Calculated properties

1. ordered Ta0.8Nb0.2Ir (space group P4/mmm, #123): r2SCAN ΔH_f -0.64 eV per atom
2. Au3Hf2Pd3 (space group R32, #155): r2SCAN ΔH_f -0.66 eV per atom
3. Pt2CuGe (space group Fmmm): r2SCAN ΔH_f -0.27 eV per atom
4. ScZn12 (space group I4/mmm): r2SCAN ΔH_f -0.16 eV per atom
5. B2BaH14N2 (space group Pnc2, #30): r2SCAN+rVV10 ΔH_f -0.44 eV per atom
6. LaNi10Si2 (space group P4/nmm, #129): r2SCAN ΔH_f -0.36 eV per atom
7. CoMg2P2Ru (space group Ibam, #72): r2SCAN ΔH_f -0.58 eV per atom
8. BBr5La4 (space group C2/m, #12): r2SCAN+rVV10 ΔH_f -1.67 eV per atom
9. O2Si (space group Pmma, #51): r2SCAN ΔH_f -3.00 eV per atom [observed: O2Si (phase not stated): formation enthalpy = -910.9 kJ/mol, or -3.147 eV/atom (298.15 K, solid)]
10. GaS2SeY4 (space group P2/m, #10): r2SCAN ΔH_f -1.84 eV per atom
11. AgSr2Zn2 (space group C2/m, #12): r2SCAN ΔH_f -0.24 eV per atom
12. Cr2GaMnN (space group Pmm2, #25): r2SCAN ΔH_f -0.37 eV per atom